Computed values

According to r²SCAN+rVV10, the reaction aniline → C6H6N* + H* (by C-H scission) on pristine Cu(100) (1.01 nm² periodic slab model) has a Bader charge of the reacting Cu atom at the transition state of 0.18 e, a Bader charge of the reacting C atom at the transition state of -0.26 e and a Bader charge of the reacting H atom at the transition state of -0.07 e.